Task: estimate the PBE result for rhombohedral ordered Si₀.₅Ge₀.₅ (space group R-3m, No. 166).
Answer: elastic tensor component C33 161.7 GPa, elastic tensor component C44 49.90 GPa, Poisson's ratio (Voigt–Reuss–Hill average) 0.199, H_V (empirical estimate) 8.398 GPa, v_L (polycrystal) 6.229 km s⁻¹ and transverse acoustic velocity v_T in polycrystalline form 3.820 km s⁻¹

Q: What does PBE give for rhombohedral NbKO₃?
A: The elastic tensor component C33 is 193.9 GPa, the elastic tensor component C44 is 26.02 GPa, the Poisson's ratio (Voigt–Reuss–Hill average) is 0.351, the v_L (polycrystal) is 5.692 km s⁻¹, the transverse acoustic velocity v_T in polycrystalline form is 2.724 km s⁻¹ and the elastic-constant Debye temperature T_D is 383.8 K.

Q: What does PBE give for theta-TaN (space group P-6m2, No. 187)?
A: The elastic tensor component C33 is 817.0 GPa and the elastic tensor component C44 is 231.7 GPa.

Task: estimate the PBE result for tetragonal AlGa₂N₃ (space group I-4m2, No. 119).
Answer: elastic tensor component C33 258.9 GPa and elastic tensor component C44 154.7 GPa

Task: estimate the PBEsol result for tetragonal NbTiSr₂O₆ (space group P4/mmm, No. 123).
Answer: elastic tensor component C33 363.8 GPa and elastic tensor component C44 87.67 GPa

Task: estimate the PBE+D3(BJ) result for hexagonal InTe (space group P6₃/mmc, No. 194).
Answer: elastic tensor component C33 35.23 GPa, elastic tensor component C44 8.84 GPa and Poisson's ratio (Voigt–Reuss–Hill average) 0.265

Experiment gives unstrained GaAs (F-43m) a Poisson's ratio of 0.24, a longitudinal speed of sound of 5.2 km/s (293 K) and a transverse speed of sound of 3.35 km/s (300 K). Experiment gives unstrained GaAs (cubic, F-43m) a Debye temperature of 344 K.
Q: What does PBEsol give for wurtzite GaAs (space group P6₃mc, No. 186) (constrained to the AlAs lattice)?
A: The elastic tensor component C33 is 150.0 GPa, the elastic tensor component C44 is 34.56 GPa, the Poisson's ratio (Voigt–Reuss–Hill average) is 0.237, the v_L (polycrystal) is 4.841 km s⁻¹, the transverse acoustic velocity v_T in polycrystalline form is 2.843 km s⁻¹ and the elastic-constant Debye temperature T_D is 330.4 K.

Task: estimate the LDA result for tetragonal Mg₃S₂Se (space group I-4m2, No. 119).
Answer: elastic tensor component C33 67.52 GPa, elastic tensor component C44 30.08 GPa, Poisson's ratio (Voigt–Reuss–Hill average) 0.344, v_L (polycrystal) 5.645 km s⁻¹, transverse acoustic velocity v_T in polycrystalline form 2.754 km s⁻¹ and elastic-constant Debye temperature T_D 321.4 K